Simulation summary

Formula; Space group; Method; Result
ZnMnIrO6; #163; r²SCAN+U; maximum sphere-projected spin moment 2.57 Bohr magnetons
AgHfSi2O7; #5; r2SCAN meta-GGA; maximum sphere-projected spin moment 0.48 Bohr magnetons
TaCo3Zn2; #65; r2SCAN meta-GGA; maximum sphere-projected spin moment 1.19 Bohr magnetons
Ba2SrIrO6; #225; r2SCAN meta-GGA; maximum sphere-projected spin moment 1.17 Bohr magnetons
K2MnZr3S8; #160; r²SCAN+rVV10; maximum sphere-projected spin moment 4.32 Bohr magnetons
HgCr2(P2O7)2; #2; r²SCAN+U; maximum sphere-projected spin moment 2.41 Bohr magnetons
Y3Fe4Al2; #2; r2SCAN meta-GGA; maximum sphere-projected spin moment 2.70 Bohr magnetons
Cs2Ag2PaTe4; #12; r²SCAN+rVV10; maximum sphere-projected spin moment 1.08 Bohr magnetons
Ba3OsN3; P63/m; r2SCAN meta-GGA; maximum sphere-projected spin moment 0.50 Bohr magnetons
Y2CoIr3P4; #115; r2SCAN meta-GGA; maximum sphere-projected spin moment 1.22 Bohr magnetons
SrCoNbO5; #15; r²SCAN+U; maximum sphere-projected spin moment 2.84 Bohr magnetons
ScUO4; #14; r²SCAN+U; "maximum sphere-projected spin moment 0.89 Bohr magnetons; relative energy of the lowest-lying non-altermagnetic spin structure (lowest altermagnet taken as zero) -0.4 meV per magnetic atom"
FePt3Cu2; #65; r2SCAN meta-GGA; maximum sphere-projected spin moment 3.47 Bohr magnetons
Ca2CuIrO6; #2; r²SCAN+U; maximum sphere-projected spin moment 1.07 Bohr magnetons
CsSrFeF6; Imma; r²SCAN+U; "maximum sphere-projected spin moment 4.06 Bohr magnetons; mean spin splitting ⟨ΔEs⟩ of the filled bands (topmost 1 eV) 0.013 eV; avg. spin splitting (CBM to CBM + 1 eV) 0.005 eV; relative energy of the lowest-lying non-altermagnetic spin structure (lowest altermagnet taken as zero) 0.5 meV per magnetic atom"
Na3Pb2NpS6; #12; r2SCAN meta-GGA; maximum sphere-projected spin moment 2.42 Bohr magnetons